Calculated properties

the reaction CH2CHCO* → CHCHCO* + H* on Ru(0001) / rev-vdW-DF2 (remark: not checked against measurements) / ΔEr (each adsorbed species calculated separately) -0.36 eV